Simulation summary

compound, space group, case, theory, volume [Å³/atom]
Mo3Pd2, I4/mmm, -, PET-OMAD-S (machine-learned potential), 14.8
ordered Ag2In0.5Ga0.5, Cmcm, under biaxial strain of -1.5% in the (100) plane, PET-OMAD-S (machine-learned potential), 17.3